DFT results

DFT-HSE06 run on Be(SeCN)2 (Fdd2) finished: theoretical VBM–CBM gap = 4.44 eV
DD-r²SCANH with spin-orbit coupling run on Cs2BaSnTe4 (I-42m) finished: theoretical VBM–CBM gap = 2.12 eV